DFT results

SiH3⁺ + Rh + 2e⁻ fragmentation channel of gas-phase Rh(SiH3) under electron ionization / ωB97M-V//ωB97X-D3(BJ) (remark: not checked against measurements; a ground state's spin is unsure; an atom's spin-orbit lowering may be too small) / Eth (thermochemical, 0 K) 10.89 eV
gas-phase reaction Si(CH3)3(OCH3) + SiH(NH2)3 → SiH(CH3)3 + Si(NH2)3(OCH3), second reactant: a molecular model of a hydride on nitride; surface modeled: silicon nitride / transition-state theory with Eckart tunneling on PW6B95-D3(BJ)//ωB97X-D3(BJ) (remark: not checked against measurements) / decadic logarithm of the reaction rate constant in cm³ per molecule per second at 100 °C in the high-pressure limit -30.8 / decadic logarithm of the reaction rate constant in cm³ per molecule per second at 200 °C in the high-pressure limit -27.7 / decadic logarithm of the reaction rate constant in cm³ per molecule per second at 300 °C in the high-pressure limit -25.7 / decadic logarithm of the reaction rate constant in cm³ per molecule per second at 400 °C in the high-pressure limit -24.3
monoclinic ZrO2 (P21/c), Sc on Zr's site, charge -1 / r²SCAN (remark: such values missed their lab check) / initial-state O 1s ΔBE referenced to the defect-free host (1 atom, distance to defect center 2.1 Å, algebraic minimum over 2 nonequivalent sites at that distance) -0.46 eV / initial-state chemical shift of the oxygen 1s binding energy, referenced to the perfect lattice, for the atom with the higher value of 2 distinct kinds lying 2.1 Å from the centre of the defect -0.40 eV / average change in oxygen 1s binding energy from its perfect-crystal value for 3 atoms 2.2 Å from the defect center (initial-state approximation) -0.39 eV / initial-state O 1s ΔBE referenced to the defect-free host (1 atom, distance to defect center 2.3 Å, algebraic minimum over 2 nonequivalent sites at that distance) -0.40 eV / initial-state chemical shift of the oxygen 1s binding energy, referenced to the perfect lattice, for the atom with the higher value of 2 distinct kinds lying 2.3 Å from the centre of the defect -0.30 eV / O 1s EB(defective) − EB(pristine) in the initial-state picture for an atom 3.6 Å from the defect centre -0.18 eV
H3PO4-assisted hydrolysis of the Si–N bond in the SiCN cluster model Si(CH3)(OH)2-NHSiH3 in aqueous solution, plus 3 explicit H2O, etchant conc. 1 M, proceeding associatively / r2SCAN-D4/SMD//B3LYP-D4 (remark: this method missed its lab check) / free energy of the pre-reaction complex with respect to the isolated reactants at 25 °C 7.0 kJ/mol / free energy of the Si–O bond-forming transition state TS1 relative to the isolated reactants at 25 °C 40.4 kJ/mol / free energy ΔG of the reaction intermediate referenced to infinitely separated reactants (adduct, 25 °C) 29.6 kJ/mol / ΔG‡ of the second TS (Si–N scission with H transfer, 25 °C) measured from the separated reactants 30.8 kJ/mol / ΔG of the product complex vs. separated reactants (25 °C) -27.1 kJ/mol
yttrium replacing zirconium paired with a vacancy of oxygen at the 180-degree domain wall on (010) in polar orthorhombic (Pca21) ZrO2, tetragonal distortion in antiphase across a Pbca-like boundary, polar layers not offset, net charge +1, pair at nonpolar parent coordinates (0, 0, 0) and (0.25, -0.25, -0.25), O site of coordination number 3, 54 Å² of boundary per pair, boundary motion with O traversing the cation plane / r2SCAN+rVV10 (remark: not checked against measurements; the defect partly reverses its neighbours; the defect changes its form as the wall passes; a layer can be half reversed, so the wall's places are only nominal; a lower path may be missing; uncorrected for its images' field, which can attract the wall) / ΔE‡ of the domain-wall step through the defect, easier direction 0.945 eV / barrier to the wall stepping through the defect in the less favorable direction 1.202 eV / highest overall energy barrier for domain-wall motion past the defect in the easier direction 1.279 eV / overall energy barrier for the domain wall to pass the defect, harder direction 1.442 eV
splitting of chemisorbed SiClI into adsorbed SiCl and an iodine adatom on Si-terminated WSi2(112) with the tetragonal structure / optB88-vdW//rev-vdW-DF2 (remark: the same calculation in rev-vdW-DF2 missed its lab check; the saddle is mainly another motion than the bond's breaking) / forward barrier Ea,fwd, referenced to the adsorbed reactant 0.09 eV
bare, unpassivated amorphous InGaZnO4, O atom (bonded to C; one of 5 alike) of intact adsorbed dicobalt hexacarbonyl tert-butylacetylene, areal coverage of 0.86 per square nanometer / r2SCAN on r2SCAN+rVV10 geometries (remark: one small patch, and a learned potential made the glass; less sure, as electrons probably drifted into a level that the hole pulls down) / QTAIM charge of O in the presence of the core hole, including the hole's charge -0.68 e / gain in QTAIM electron population of the adsorbate due to the core hole (exaggerates the charge transfer) 0.09
bixbyite diindium trioxide (Ia-3), C_O-H_i, q = +1, point group C1 / r²SCAN / bond length r(H–C) in the defect centre 1.109 Å / net spin magnetic moment 0 μ_B
SiF4 adsorbed on the fluorinated m-HfO2(-111) surface with a surface F density of 18.3 nm⁻², non-dissociative adsorption, θ = 0.76 nm⁻² / r2SCAN+rVV10 (remark: the surface is metastable, as it has a lower form) / net Bader charge of the adsorbate 0.01 e / vacuum level shift ΔE_vac due to adsorption -0.22 eV
Ta(HBr)(NH2)Br* decomposition to Ta(NH2)Br* and HBr* over the N-terminated (10-11) facet of epsilon-TaN / optB88-vdW//rev-vdW-DF2 (remark: the same calculation in rev-vdW-DF2 missed its lab check) / forward barrier Ea,fwd, referenced to the adsorbed reactant 0.08 eV
amorphous 1:3:6 indium-gallium-zinc oxide, Zn atom (neighbours O at 1.90, 1.94 and 2.08 Å; H at 1.72 Å; nearest metal In at 2.84 Å; 1.72 Å from the defect) at an O vacancy holding two H (charge 0; as two H on metals; the missing O was bonded to 1 In, 1 Ga and 1 Zn; nearest metals Ga at 2.2 Å, Zn at 2.2 Å, In at 2.3 Å, Zn at 3.3 Å and Zn at 3.5 Å) / LAK on r2SCAN geometries (remark: such values missed their lab check; a learned potential made the glass) / ⁶⁷Zn quadrupole coupling C_Q (eQV_zz/h) 24.9 MHz / η (EFG) 0.59
single S vacancy in suspended monolayer 2H-WS2 subjected to 4% equibiaxial tension / dielectric-dependent range-separated hybrid r2SCAN (remark: such values missed their lab check) / acceptor ionization energy (0/-) 1.67 eV / (0/-) acceptor level below the conduction band 0.23 eV / vacuum-referenced (0/-1) charge transition level -4.49 eV
antipolar orthorhombic (Pbca) HfO2 with Ba on 3.12% of the cation sites and compensating vacancies on 1.56% of the O sites, clamped to the polar phase's (001) plane at +3% biaxial strain, in its own lowest orientation, one quasi-random Hf31BaO63 cell / r2SCAN+rVV10 (remark: not checked against measurements) / relative energy with respect to the ferroelectric Pca2_1 film -41.2 meV per formula unit
pristine Mo(110), inhibitor layer of trimethoxy(phenyl)silane (bound by SiPh(OMe)3 → SiC9H13O3* + ½ H2), A = 1.54 nm² per cell / rev-vdW-DF2//r2SCAN+rVV10 (remark: r2SCAN+rVV10 missed its lab check on layers' densities and losses) / differential reaction energy per molecule between coverages of 0 and 0.7 nm⁻² -3.94 eV / differential reaction energy per molecule between coverages of 0.7 and 1.3 nm⁻² -3.52 eV / differential reaction energy per molecule between coverages of 1.3 and 2 nm⁻² -0.85 eV
alpha-aluminium trifluoride (R-3c), point defect Zn_Al / r2SCAN with HSE06 band edges + a polaron self-interaction correction (remark: such peaks were too low in GaN; this method missed its lab check on levels) / PL band maximum ħω_max for radiative capture of a CBM electron in charge state 0 4.81 eV
CH3Cl adsorbed on the Si-terminated (10-11) surface of hexagonal MoSi2 / detailed balance with unit sticking on optB88-vdW//rev-vdW-DF2 (remark: the same calculation in rev-vdW-DF2 missed its lab check on binding energies) / log10 k_des(200 °C) in s⁻¹ 10.6 / log10 k_des(300 °C) in s⁻¹ 11.1 / log10 k_des(400 °C) in s⁻¹ 11.5
gaseous SiCl2(NMe2)⁻, singlet, anion of: dichloro(dimethylamido)silicon / ωB97X-D3(BJ) / minimum Si–Cl distance between central atom and ligand 2.211 Å / maximum Si–Cl distance (central atom to ligand) 2.256 Å / r(Si-N) 1.773 Å / Cl–Si–Cl angle 95 deg / narrowest Cl–Si–N angle 98 deg / largest ∠Cl–Si–N 99 deg
amorphous Ta2N with one Ta atom replaced by Y, mean across local environments, one per site / r²SCAN (remark: not checked against measurements; a learned potential made the glass; only 2 sites gave a value; sites were chosen for an easy hop of the host's atom) / binding energy to a neighboring Ta vacancy (positive = attractive) 1.53 eV
gas-phase ion-pair dissociation e⁻ + PtO3 → PtO2⁺ + O⁻ + e⁻ / PBE0-D3(BJ)//ωB97X-D3(BJ) (remark: not checked against measurements; the double hybrid and the other functionals disagree) / Eth (thermochemical, 0 K) 12.62 eV
zinc-blende SiGe (F-43m), Hg on Si's site, an ordered alloy, in its lowest form at each charge / r²SCAN (remark: not checked against measurements) / relaxation volume for q = -1, EF at the VBM 10.8 Å^3 / relaxation volume in charge state -1 with the Fermi level at the conduction band minimum 13.7 Å^3 / sensitivity of the defect formation energy to biaxial tensile strain in the (001) plane, charge state -1, electron chemical potential at the VBM -74 meV/% / minimum ∂E_form/∂ε over orientations, uniaxial tension along [110] with lateral relaxation, charge state -1, Fermi level at Ev -63 meV/% / max. dE_f/dε over orientations (uniaxial stress ∥ [110], tensile ε > 0, q = -1, EF = E_VBM) -9 meV/%
inward diffusion of N at the Ni/Si-terminated NiSi(111) surface, axes b < a < c, the most weakly bound atom of an adsorbed layer of 5.2 N atoms/nm² (4 per cell), with the others left on the surface, from its most stable site up to 2.15 Å deep to that 2.15 to 4.3 Å deep / r2SCAN+rVV10 on rescaled rev-vdW-DF2 geometries (remark: not checked against measurements; the layer reconstructs the surface, and other reconstructions may be lower) / overall energy barrier without zero-point correction 1.47 eV
hydroxyl-terminated bixbyite Y2O3(111) with 3.1 bridging OH groups per square nanometer, Hf atom (in Cl3Hf; bonded to 3 Cl, and to 2 O of the surface) of the adsorbed product of the step O-H* + HfCl4 → O-HfCl3* + HCl, areal coverage of 0.52 per square nanometer / PBEsol ΔSCF on r2SCAN+rVV10 geometries (remark: its lab check passed, but had no case like this; its calibration, in a metal, may not carry over; the product may have lower forms; less sure for a transition metal in a compound) / EB(Hf 4f7/2) (adsorbate-free surface E_vac = 0, calibrated to one experimental line) 20.01 eV
EtOH adsorbed on Si(110), with one H on each top Si atom, coverage 0.80 per nm², intact / rev-vdW-DF2//r2SCAN+rVV10 (remark: not checked against measurements) / Ead (negative values indicate attraction to the surface) -0.24 eV
Zr(MeCp)2Me(OMe) adsorbed on α-cristobalite SiO2(101) with 4.9 single silanols per nm², coverage 0.61 per nm², intact / r2SCAN+rVV10 (remark: this method missed its lab check) / Ead (negative values indicate attraction to the surface) -1.14 eV
one Ti atom on free-standing pristine monolayer InSe / rev-vdW-DF2 on r2SCAN+rVV10 geometries (remark: not checked against measurements; the highest hop lies on one face, not in the crossing; assumes that the spin changes freely; a lower state that displaces an atom of the sheet isn't counted) / trans-sheet penetration energy barrier measured from the deepest adsorption or binding site 1.01 eV
one Ir atom replacing one Si atom 3.1 Å under the Si-terminated (111) face of TiSi2 in the C54 structure, axes chosen so that a < b < c / BEEF-vdW on rescaled rev-vdW-DF2 geometries (remark: the same calculation in rev-vdW-DF2 missed its lab check on pure metals; the clean surface is partly reconstructed) / Ir_Si defect formation energy with chemical potentials from solid Ir and solid Si 0.28 eV / energy change on moving the impurity to this site from an equivalent site 4.4 Å below the surface -0.30 eV
the reaction SiCl3N(C(CH3)(NCH3))(CH3)* → SiCl2N(C(CH3)(NCH3))(CH3)* + Cl* on Si-terminated NiSi2(111) / r2SCAN+rVV10//rev-vdW-DF2 (remark: the same calculation in rev-vdW-DF2 missed its lab check; the saddle is mainly another motion than the bond's breaking) / Ea,app (from the gas-phase reactant) -0.39 eV
gaseous HfCp2H, name: bis(cyclopentadienyl)hydridohafnium / r2SCAN-D4//ωB97X-D3(BJ) (remark: not checked against measurements; a ground state's spin is unsure; more diffuse functions might bind the anion more) / adiabatic electron affinity Eea 0.32 eV / negative-ion vertical detachment energy 0.36 eV
o-HfO2 (Pca2₁, polar) with 1.56% of O sites vacant and uncompensated, (111) film at +2% biaxial strain, Hf32O63 cell, uniform polarization reversal through the tetragonal structure / r2SCAN+rVV10 / transition-state volume per cation 33.59 Å^3 / calculated band gap (at the transition state) 2.02 eV
single zirconium atom on free-standing graphene with a divacancy whose 4 rim atoms alternate N, O, N, ... / r2SCAN+rVV10 (remark: not checked against measurements; assumes that the spin changes freely; leaving the opening costs more) / trans-sheet penetration energy barrier measured from the deepest adsorption or binding site 2.98 eV
filled β-Mn-type Mo3Pt2N, structure optimized with r2SCAN / HSE / ρ₀λ product (constant mean free path approximation) 73.1 ×10⁻¹⁶ Ω m²
amorphous 3:2:1 indium-gallium-zinc oxide, In atom (with a share of the trapped electrons; neighbours O at 2.04, 2.18, 2.19 and 2.50 Å; nearest metal Ga at 2.94 Å; 4.62 Å from the defect) at an O vacancy holding one H (charge -1; as H on metal; the missing O was bonded to 2 In and 2 Ga; nearest metals In at 2.0 Å, In at 2.3 Å, Ga at 2.3 Å, Ga at 2.3 Å and In at 2.9 Å) / r²SCAN (remark: such values missed their lab check, which had only other elements; a learned potential made the glass; it may ionize in a larger cell; metals trap two of the electrons, and in HSE06 such forms are almost never as stable as charge +1) / ¹¹⁵In NQCC (C_Q) 258 MHz / η (EFG) 0.54